AlB2-type ThSi<sub>2</sub>, (11-20) face
functional: DFT (r2SCAN)
work function: 3.70 eV

NiGeO<sub>3</sub> [No. 148], (10-14) face
functional: DFT (r2SCAN)
surface energy: 1.32 J/m²

LaZrSbO6 [P312], (11-22) surface
functional: r²SCAN+rVV10
remark: about 0.5 eV more on a face of like energy
semilocal electron affinity: 2.96 eV
semilocal ionisation energy: 6.91 eV

Cu2HgSiTe2S2 [C2], (110) surface
functional: DFT (r2SCAN)
remark: may be polar
surface energy: 0.40 J/m²

In<sub>2</sub>Zn<sub>3</sub>F<sub>8</sub> [No. 166]
functional: hybrid DFT (HSE06)
calculated least direct gap: 3.95 eV

Nb<sub>5</sub>K<sub>2</sub>O<sub>9</sub> [No. 123]
functional: DFT (r2SCAN)
shear modulus: 109 GPa
Young's modulus: 276 GPa

Cd<sub>3</sub>HgSe<sub>4</sub> [No. 31]
functional: r²SCAN+rVV10
net magnetic moment: 0.00 μB per atom

TiCl [No. 225], no spin
functional: DFT (r2SCAN)
formation energy: -0.34 eV per atom